Task: estimate the PET-OMat-S+D3(BJ) (machine-learned potential) result for MnO2 (P42nm) (+1% biaxial strain in the (001) plane).
Answer: strain energy per atom 2.080 meV/atom and ⟨σ∥⟩ (tension positive) 3.423 GPa

Task: estimate the GGA-PBE result for orthorhombic Ta₂O₅ (#59) (uniaxial [010] strain of -0.75%).
Answer: maximum first-shell Ta–neighbour separation r_max 2.207 Å and average Poisson strain 0.256 %